Calculated properties

Crystal	System	Method	Remark	Precursor-state adsorption energy before reaction (negative = bound) [eV]
hydroxylated rutile-phase SnO2(110) bearing 4.7 terminal and 4.7 bridging OH groups per nm²	reaction O-H* + Sn(NMe2)4 → O-Sn(NMe2)3* + HNMe2 (first ligand exchange), 1.29 nm² surface cell	HSE06-D3(BJ)//r2SCAN+rVV10	not checked against measurements; sensitive to the slab's thickness	-1.13